Crystal & System & Theory & Remark & Change in work function on coating (the step in the vacuum level, with no band bending) [eV] \\
\hline
bare (-111) surface of the monoclinic polymorph of ZrO2 & ordered monolayer of the alcohol C18H38O (R-OH → RO* + H*, R = octadecyl, H* on a surface anion), 1-molecule cell, 2.25 molecules/nm² & r2SCAN+rVV10 on rev-vdW-DF2 geometries & this kind of calculation missed its lab check; such changes were mostly too negative & -0.49 \\